{"formula": "Ge4Te3Se", "sg": "Pm-3m", "xc": "rev-vdW-DF2", "incompressibility [GPa]": 52}
{"formula": "VNb2TaC2(11-20) slab", "sg": "P3m1", "case": "slab thickness = 4.6 Å", "xc": "PBEsol", "surface formation energy [J m⁻²]": 3.36}
{"formula": "GaIn4Te3Se2", "sg": "R3m", "xc": "PET-MAD-S 1.6 (machine-learned potential)", "incompressibility [GPa]": 39}
{"formula": "Ti5B6", "sg": "Cmmm", "xc": "PBEsol", "remark": "doubtful: the average over energy may be far from the value at the Fermi level itself, and can even change the other way", "DOS near EF (about ±0.4 eV) [states/eV per atom]": 0.481}
{"formula": "Zr12AgAl3", "sg": "P4/mmm", "case": "neutral Al-on-Zr antisite (site 5 of 5), 32-atom cell, from the pure elements", "xc": "HSE06", "remark": "doubtful: it includes the strain energy of another functional's geometry", "formation energy [eV]": -0.18}
{"formula": "SnGe3S4Se4", "sg": "P222", "xc": "LDA", "cell volume per atom [Å³ per atom]": 25.4}
{"formula": "Al7P6As", "sg": "Imm2", "case": "neutral missing phosphorus atom (site 1 of 3), periodic cell with 28 atoms", "xc": "HSE06", "theoretical E_gap (HOMO-LUMO) [eV]": 0.000}
{"formula": "AgPt3La2Si4", "sg": "P-4m2", "case": "neutral antisite silicon on the platinum sublattice (5-fold site), periodic cell with 40 atoms", "xc": "r²SCAN", "DOS near EF (about ±0.4 eV) [states/eV per atom]": 0.372}